Computed values

Within HSE06, the V_O–B_Si pair in sinoite (Si2N2O) (charge 0, spin 1/2, about C1 symmetry, nucleus: B with 3 N at 1.47 to 1.48 Å, part of the defect, 3.75 Å from the atom with the most spin) (remark: in a test radical the isotropic part was over 25% off the all-electron value) is found to have a principal ¹¹B hyperfine value (smallest in size) of -0.97 MHz, a principal ¹¹B hyperfine value (middle in size) of -0.98 MHz, a principal ¹¹B hyperfine value (largest in size) of 1.07 MHz and a core-polarization part of the isotropic ¹¹B hyperfine coupling of 0.23 MHz.
Within HSE06, interstitial H in h-BN (P63/mmc) (at the measured lattice, charge 0, spin 1/2, about C3v symmetry, nucleus: B with 3 N at 1.44 to 1.45 Å, 2.94 Å from the atom with the most spin, mean of 6 alike) (remark: this charge is never the stable one; in a test radical the isotropic part was over 25% off the all-electron value) is found to have a principal ¹¹B hyperfine value (smallest in size) of -2.64 MHz, a principal ¹¹B hyperfine value (middle in size) of -4.06 MHz, a principal ¹¹B hyperfine value (largest in size) of -5.36 MHz and a core-polarization part of the isotropic ¹¹B hyperfine coupling of -0.07 MHz.
Within HSE06, the V_Ga–B_Ga pair in wurtzite GaN (charge 0, spin 3/2, about C1 symmetry, nucleus: B with 4 N at 1.60 to 1.66 Å, part of the defect, 1.6 Å from the atom with the most spin) (remark: in a test radical the isotropic part was over 25% off the all-electron value) is found to have a principal ¹¹B hyperfine value (smallest in size) of -5.68 MHz, a principal ¹¹B hyperfine value (middle in size) of -8.24 MHz, a principal ¹¹B hyperfine value (largest in size) of -8.82 MHz and a core-polarization part of the isotropic ¹¹B hyperfine coupling of 0.72 MHz.
Within HSE06, the N_C–B_C pair in 4H-SiC (4H polytype, charge +1, spin 1/2, on the hexagonal site of C and the quasi-cubic site of C, about C1 symmetry, nucleus: B with 4 Si at 1.92 to 2.00 Å, part of the defect and with the most spin) (remark: in a test radical the isotropic part was over 25% off the all-electron value) is found to have a principal ¹¹B hyperfine value (smallest in size) of -14.5 MHz, a principal ¹¹B hyperfine value (middle in size) of -15.1 MHz, a principal ¹¹B hyperfine value (largest in size) of 54.4 MHz and a core-polarization part of the isotropic ¹¹B hyperfine coupling of -30.0 MHz.